1. PrSn3 [Pm-3m], (110) surface: r2SCAN adsorption energy of whole H2O in r2SCAN -0.74 eV
2. (1 3 0)-oriented Ir3Ge2 surface [Cmcm, orthorhombic]: r2SCAN adsorption energy of whole H2O in r2SCAN -0.84 eV
3. (0 1 0)-oriented MgCoSi2 surface [Cmcm, orthorhombic]: r2SCAN adsorption energy of whole H2O in r2SCAN -1.03 eV
4. (2 1 1)-oriented Nb3Sb surface [Pm-3n, cubic]: r2SCAN adsorption energy of whole H2O in r2SCAN -0.98 eV
5. Nb2Cr2C3 [R-3m], (10-17) surface: r2SCAN adsorption energy of whole H2O in r2SCAN -0.69 eV
6. (1 1 1)-oriented CoPt3 surface [Pm-3m, cubic]: r2SCAN adsorption energy of whole H2O in r2SCAN -0.55 eV
7. (1 0 0)-oriented Nd3Pd5Sn5 surface [C2/m, monoclinic]: r2SCAN adsorption energy of whole H2O in r2SCAN -0.86 eV
8. (0 1 1)-oriented NiAuIn surface [Imma, orthorhombic]: r2SCAN adsorption energy of whole H2O in r2SCAN -0.46 eV
9. Ir5Ge7 [I4mm], (211) surface: r2SCAN adsorption energy of whole H2O in r2SCAN -0.45 eV
10. In3Se2 [R-3m], (0001) surface: r2SCAN adsorption energy of whole H2O in r2SCAN -0.37 eV
11. (1 1 2)-oriented D022 TiAl3 surface [I4/mmm, tetragonal]: r2SCAN adsorption energy of whole H2O in r2SCAN -0.72 eV
12. (0 0 1)-oriented Ti4N5 surface [I4/m, tetragonal]: r2SCAN adsorption energy of whole H2O in r2SCAN -0.78 eV
13. (1 1 2)-oriented BaPdGa2Ge surface [I4mm, tetragonal]: r2SCAN adsorption energy of whole H2O in r2SCAN -0.84 eV
14. (1 0 0)-oriented LiTmCu4 surface [F-43m, cubic]: r2SCAN adsorption energy of whole H2O in r2SCAN -1.03 eV
15. (10-13)-oriented Hf2Ti3N4 surface [P-3m1, trigonal]: r2SCAN adsorption energy of whole H2O in r2SCAN -0.78 eV
16. (0001)-oriented Ta5Ga2C3 surface [R-3m, rhombohedral]: r2SCAN adsorption energy of whole H2O in r2SCAN -0.77 eV
17. FeNi3Be2 [P4/mmm], (103) surface: r2SCAN adsorption energy of whole H2O in r2SCAN -0.55 eV
18. (2 1 0)-oriented ZrMnGe surface [Pnma, orthorhombic]: r2SCAN adsorption energy of whole H2O in r2SCAN -1.00 eV
19. (1 0 2)-oriented InAlBi2 surface [I-42d, tetragonal]: r2SCAN adsorption energy of whole H2O in r2SCAN -0.91 eV
20. (0 0 1)-oriented TiMoN2 surface [Pmmn, orthorhombic]: r2SCAN adsorption energy of whole H2O in r2SCAN -0.77 eV
21. Cu2HfSn [Fm-3m], (110) surface: r2SCAN adsorption energy of whole H2O in r2SCAN -1.04 eV
22. (11-21)-oriented TiCoGa surface [P-62m, hexagonal]: r2SCAN adsorption energy of whole H2O in r2SCAN -1.02 eV
23. (1 0 0)-oriented TiN surface: r2SCAN adsorption energy of whole H2O in r2SCAN -0.56 eV
24. (1 3 0)-oriented Zr4GeN2 surface [Cmcm, orthorhombic]: r2SCAN adsorption energy of whole H2O in r2SCAN -0.86 eV
25. Mn3Ge2 [R-3m], (0001) surface: r2SCAN adsorption energy of whole H2O in r2SCAN -0.44 eV
26. (1 1 0)-oriented NiBe3 surface [I4/mmm, tetragonal]: r2SCAN adsorption energy of whole H2O in r2SCAN -0.74 eV
27. (1 1 -3)-oriented HfNi3Si2 surface [C2/m, monoclinic]: r2SCAN adsorption energy of whole H2O in r2SCAN -1.15 eV
28. (0 0 1)-oriented YSc2SbTe3 surface [P2_1/m, monoclinic]: r2SCAN adsorption energy of whole H2O in r2SCAN -0.92 eV
29. (0 1 0)-oriented NaSrFe4As4 surface [Cmmm, orthorhombic]: r2SCAN adsorption energy of whole H2O in r2SCAN -0.85 eV
30. MoZn3 [Pm-3m], (111) surface: r2SCAN adsorption energy of whole H2O in r2SCAN -0.74 eV
31. (1 1 0)-oriented RhInSb surface [F-43m, cubic]: r2SCAN adsorption energy of whole H2O in r2SCAN -0.38 eV
32. (0 0 1)-oriented CuAg surface [P4/nmm, tetragonal]: r2SCAN adsorption energy of whole H2O in r2SCAN -0.26 eV